formula, symmetry, system, functional, remark, result
A-lanthanum oxide, -, "iron-on-lanthanum substitution, total magnetic moment 4 μB for q = -1 and 3 μB for q = -2", r²SCAN, it has rearranged away from the named sites, offset ΔQ of the potential energy curve minima for charge states -1 and -2 8.06 amu^½ Å; ΔR_max between charge states -1 and -2 0.93 Å
alpha-quartz silica, -, "carbon-on-silicon substitution paired with interstitial hydrogen, net magnetization 0 μB (q = +1), 1 μB (q = 0), metastable geometry for q = +1", HSE06, it has rearranged away from the named sites; one charge is never the lowest (negative U), offset ΔQ of the potential energy curve minima for charge states +1 and 0 2.71 amu^½ Å; ΔR_max between charge states +1 and 0 0.61 Å
zincblende Si0.5Ge0.5, -, "silver-on-silicon substitution, atomically ordered alloy, net magnetization 2 μB/cell (q = -1), 1 μB/cell (q = -2)", DD-r²SCAN, the spin is unsure, offset ΔQ of the potential energy curve minima for charge states -1 and -2 2.57 amu^½ Å; ΔR_max between charge states -1 and -2 0.12 Å
In on Hf's site near the interface of amorphous HfO2 on amorphous InGa3Zn2O8, -, "0.4 Å into the amorphous HfO2 from interface 1, at a site bonded to 6 O", HSE06, one site in one model; involves a charge at which the stack's own anions bond to each other; not converged with the cell's size; this method missed its lab check; includes rebonding, "total mass-weighted displacement, +1/-1 31.9 amu^½ Å"
baddeleyite (zirconia), -, "barium-on-zirconium substitution, total magnetic moment 1 μB for q = +1 and 0 μB for q = 0", HSE06, the same atoms are lower as another defect, offset ΔQ of the potential energy curve minima for charge states +1 and 0 2.60 amu^½ Å; ΔR_max between charge states +1 and 0 0.34 Å
cubic Y2O3, Ia-3, "Fe on Y's site, on the Y site with 6 O neighbours at a mean 2.28 Å, net spin 4 μB at charge -1 and 3 μB at charge -2, in a metastable form at charge -1", HSE06, -, offset ΔQ of the potential energy curve minima for charge states -1 and -2 3.57 amu^½ Å; ΔR_max between charge states -1 and -2 0.38 Å
wurtzite gallium nitride, -, "calcium-on-gallium substitution paired with a phosphorus-on-nitrogen substitution, total magnetic moment 1 μB for q = 0 and 0 μB for q = -1", r²SCAN, the pair isn't bound at some charges, offset ΔQ of the potential energy curve minima for charge states 0 and -1 2.03 amu^½ Å; ΔR_max between charge states 0 and -1 0.17 Å
interstitial H near the interface of pseudomorphic Si on Si0.75Ge0.25(001), -, "2.7 Å into the Si0.75Ge0.25 from interface 1, 2 Si neighbours at charge +1, 1 Si at charge -1", HSE06, one site in one model; this method missed its lab check; includes rebonding, "total mass-weighted displacement, +1/-1 5.1 amu^½ Å"
4H-SiC, P63mc, "Sc on Si's site next to Sc on Si's site, on the quasi-cubic site of Si and the quasi-cubic site of Si, net spin 0 μB at charge 0 and 1 μB at charge -1, in a metastable form at charge -1", HSE06, the spin is unsure; may be a broken-symmetry spin state, offset ΔQ of the potential energy curve minima for charge states 0 and -1 1.09 amu^½ Å; ΔR_max between charge states 0 and -1 0.14 Å
rutile TiO2, P42/mnm, "Al on Ti's site, net spin 2 μB at charge +1 and 1 μB at charge 0", HSE06, depends on the cell's size, offset ΔQ of the potential energy curve minima for charge states +1 and 0 4.21 amu^½ Å; ΔR_max between charge states +1 and 0 0.25 Å
silicon-I, -, "substitutional sulfur dopant paired with a substitutional selenium dopant, total magnetic moment 0 μB for q = +2 and 1 μB for q = +1", HISS, -, offset ΔQ of the potential energy curve minima for charge states +2 and +1 0.53 amu^½ Å; ΔR_max between charge states +2 and +1 0.02 Å
monoclinic hafnium oxide, -, "titanium-on-hafnium substitution paired with interstitial nitrogen, net magnetization 0 μB (q = +3), 1 μB (q = +2), metastable geometry for q = +3", HSE06, -, offset ΔQ of the potential energy curve minima for charge states +3 and +2 2.55 amu^½ Å; ΔR_max between charge states +3 and +2 0.14 Å